Calculated properties

PW91 run on ordered WGe₀.₅Si₁.₅(010) (Amm2), film 9.2 angstroms in thickness finished: N(E) within ~0.2 eV of E_F = 0.546 states/eV per atom
r²SCAN run on ThOSe(100) (P4/nmm), film 6.0 angstroms in thickness finished: average distance from each atom to its closest neighbor = 2.519 angstrom, slab thickness d between the centres of the outermost atoms = 5.085 angstrom, smallest interatomic separation = 2.197 angstrom
PET-OMAD-S (machine-learned potential) run on 3R-NbS2 (R3m) (remark: doubtful: it includes the strain energy of another functional's geometry) finished: ΔH_f = -1.1 eV per atom [experiment: NbS2 (phase not stated): formation enthalpy -356 kJ/mol (298.15 K)]
GGA-PBEsol run on MgZnO2 (P3m1), (11-20) surface, 4.9 Å film finished: average distance from each atom to its closest neighbor = 1.904 angstrom, slab thickness d between the centres of the outermost atoms = 3.298 angstrom, smallest interatomic separation = 1.863 angstrom
GGA-PBEsol run on TiSi₃O₈ (Immm) finished: m_h* (harmonic average over directions) = 1.436 m0
mBJ run on ZnSnO3 (R32), Al substituting for Sn, 1 in 8 finished: total magnetic moment per cell = 1 Bohr magnetons, largest local magnetic moment (spin contribution) = 0.155 Bohr magnetons
LDA run on TiHf₂S₆ (C2/m), isolated sheet, N = 2 layers finished: valence band maximum below the vacuum level = 6.3 eV
SCAN run on ordered OsRuGe₀.₅Sn₁.₅ (P1) (remark: doubtful: it includes the strain energy of another functional's geometry) finished: ΔH_f = 0.2 eV per atom